We ran PBEsol on HSE06 geometries on a copper interstitial (Cu_i) in Si (elemental silicon) (charge 0, spin 1/2, about Td symmetry, nucleus: Si with 4 Si at 2.36 Å, 7.09 Å from the atom with the most spin, mean of 4 alike) (remark: probably depends on the cell's size) and found that its net spin on the atom (in its Voronoi cell) is 0.003 electrons. We ran HSE06 on a defect pair of an yttrium vacancy and a silicon-for-yttrium substitution (V_Y–Si_Y) in cubic yttrium(III) oxide [Ia-3] (charge -1, spin 1/2, on the Y site with 6 O at a mean 2.28 Å and the Y site with 6 O at a mean 2.28 Å, about C1 symmetry, nucleus: Y with 6 O at 2.24 to 2.33 Å, 4.96 Å from the atom with the most spin) (remark: this charge is never the stable one) and found that its net spin on the atom (in its Voronoi cell) is 0.001 electrons, its net p spin on the atom (in its PAW sphere) is 0.002 electrons and its net d spin on the atom (in its PAW sphere) is 0.001 electrons. We ran r2SCAN on HSE06 geometries on In on Hf's site next to Ta on Hf's site in monoclinic HfO2 [P21/c] (charge +1, spin 1/2, about C1 symmetry, nucleus: Ta with 7 O at 1.93 to 2.25 Å, part of the defect, 3.71 Å from the atom with the most spin) and found that its net spin on the atom (in its Voronoi cell) is -0.003 electrons. We ran r2SCAN on HSE06 geometries on Al on Si's site next to Be on Si's site in 4H-SiC [P63mc] (4H polytype, charge -1, spin 1, on the hexagonal site of Si and the hexagonal site of Si, about C1 symmetry, nucleus: C with 3 Si at 1.86 to 1.88 Å and 1 Be at 1.90 Å, 3.2 Å from the atom with the most spin) (remark: the ground state is unsure) and found that its net spin on the atom (in its Voronoi cell) is 0.241 electrons. We ran r2SCAN on HSE06 geometries on F on O's site next to N on O's site in alpha-Al2O3 [R-3c] (charge -1, spin 1/2, about C1 symmetry, nucleus: O with 4 Al at 1.86 to 1.90 Å, 1.87 Å from the atom with the most spin) (remark: this charge is never the stable one) and found that its net spin on the atom (in its Voronoi cell) is 0.059 electrons. When a defect pair of an oxygen vacancy and a tungsten-for-hafnium substitution (V_O–W_Hf) in ordered Hf0.5Zr0.5O2 [Pc] (polar orthorhombic phase, Hf and Zr in alternate (001) planes, charge +3, spin 1/2, on the O site with 2 Hf and 2 Zr at a mean 2.19 Å, about C1 symmetry, nucleus: Hf with 7 O at 1.98 to 2.83 Å, 3.96 Å from the atom with the most spin) is calculated with PBEsol on HSE06 geometries, the net spin on the atom (in its Voronoi cell) is 0.007 electrons. When Si on Zr's site next to interstitial O in monoclinic ZrO2 [P21/c] (charge -1, spin 1/2, about C1 symmetry, nucleus: Si with 4 O at 1.63 to 1.65 Å, part of the defect, 1.63 Å from the atom with the most spin) is calculated with r2SCAN on HSE06 geometries (remark: this charge is never the stable one), the net spin on the atom (in its Voronoi cell) is 0.011 electrons. We ran PBEsol on HSE06 geometries on a defect pair of a zirconium-for-lanthanum substitution and a nitrogen-for-oxygen substitution (Zr_La–N_O) in hexagonal lanthanum(III) oxide (charge +1, spin 1/2, on the O site with 6 La at a mean 2.73 Å, about C1 symmetry, nucleus: La with 6 O at 2.36 to 2.81 Å and 1 N at 2.64 Å, 2.64 Å from the atom with the most spin) (remark: this charge is never the stable one) and found that its net spin on the atom (in its Voronoi cell) is 0.040 electrons. When a defect pair of substitutional beryllium and substitutional aluminum (Be_C–Al_C) in cubic diamond (carbon) (charge 0, spin 1/2, about Cs symmetry, nucleus: C with 3 C at 1.50 to 1.51 Å and 1 Al at 1.97 Å, with the most spin) is calculated with r2SCAN on HSE06 geometries, the net spin on the atom (in its Voronoi cell) is 0.309 electrons. When Cr on Ga's site in zinc-blende GaP [F-43m] (charge 0, spin 3/2, about C3v symmetry, nucleus: Cr with 4 P at 2.36 to 2.38 Å, part of the defect and with the most spin) is calculated with r2SCAN on HSE06 geometries, the net spin on the atom (in its Voronoi cell) is 3.149 electrons. When Ag on Ga's site in beta-Ga2O3 [C2/m] (charge -1, spin 1/2, on the Ga site with 6 O at a mean 2.00 Å, about C1 symmetry, nucleus: Ag with 6 O at 2.08 to 2.41 Å, part of the defect and with the most spin) is calculated with HSE06, the net spin on the atom (in its Voronoi cell) is 0.558 electrons, the net s spin on the atom (in its PAW sphere) is -0.004 electrons, the net p spin on the atom (in its PAW sphere) is -0.004 electrons and the net d spin on the atom (in its PAW sphere) is 0.576 electrons. When substitutional vanadium in Ge (germanium) (at the measured lattice, charge -1, spin 1, about Td symmetry, nucleus: Ge with 4 Ge at 2.44 to 2.45 Å, 4.02 Å from the atom with the most spin, mean of 12 alike) is calculated with PBEsol on HSE06 geometries, the net spin on the atom (in its Voronoi cell) is 0.003 electrons. When an iron-for-indium substitution (Fe_In) in InP (indium monophosphide) (charge -1, spin 2, about D2d symmetry, nucleus: In with 4 P at 2.56 Å, 8.34 Å from the atom with the most spin, mean of 4 alike) is calculated with PBEsol on HSE06 geometries (remark: a mean over unlike nuclei or directions; another electronic state than HSE06's), the net spin on the atom (in its Voronoi cell) is 0.002 electrons. We ran HSE06 on a defect pair of an yttrium-for-germanium substitution and an yttrium-for-germanium substitution (Y_Ge–Y_Ge) in α-quartz germanium oxide [P3_121] (charge -1, spin 1/2, about C1 symmetry, nucleus: Y with 7 O at 2.09 to 3.01 Å, part of the defect, 4.74 Å from the atom with the most spin) (remark: this charge is never the stable one) and found that its net spin on the atom (in its Voronoi cell) is 0.002 electrons, its net p spin on the atom (in its PAW sphere) is 0.002 electrons and its net d spin on the atom (in its PAW sphere) is 0.002 electrons. When a molybdenum-for-titanium substitution (Mo_Ti) in rutile titanium(IV) oxide [P4_2/mnm] (charge 0, spin 1, about C2h symmetry, nucleus: Ti with 6 O at 1.89 to 2.00 Å, 2.97 Å from the atom with the most spin, mean of 2 alike) is calculated with PBEsol on HSE06 geometries, the net spin on the atom (in its Voronoi cell) is 0.059 electrons. When a vanadium-for-zinc substitution in ZnO (zinc monoxide) (charge +1, spin 1, about C3v symmetry, nucleus: V with 4 O at 1.91 to 1.92 Å, part of the defect and with the most spin) is calculated with HSE06, the net spin on the atom (in its Voronoi cell) is 1.848 electrons, the net s spin on the atom (in its PAW sphere) is 0.012 electrons, the net p spin on the atom (in its PAW sphere) is 0.009 electrons and the net d spin on the atom (in its PAW sphere) is 1.820 electrons.